First-principles data

formula, symmetry, system, functional, remark, surface energy [J/m2]
Mg3S2Se, "Immm, no. 71", "(100)-oriented surface, 7.4 Å thick film", DFT-PBEsol, -, 0.9
Ru3VSi2, "P4/mmm, no. 123", "(110)-oriented surface, 8.2 Å thick film", DFT-PBEsol, -, 2.2
Si3C2Ge, "Pmn21, no. 31", "(100)-oriented surface, 9.3 Å thick film", DFT-PBEsol, -, 1.7
AgCu3, P4/mmm, "(110) surface, 5.7 Å film", DFT-r2SCAN, -, 1.4
Cu2Ag3Co, "C2/m, no. 12", "(100)-oriented surface, 12.3 Å thick film", EAM (force field), -, 1.2
perovskite RhBiO3, -, "(001)-oriented surface, 10.6 Å thick film", DFT-PBEsol, -, 1.0
Al3CoRhIr, "P4mm, no. 99", "(110)-oriented surface, 4.2 Å thick film", r2SCAN+rVV10, -, 2.5
NiAg2Al4, I4mm, "(100) surface, 4.3 Å film", HSEsol, doubtful: it includes the strain energy of another functional's geometry, 1.4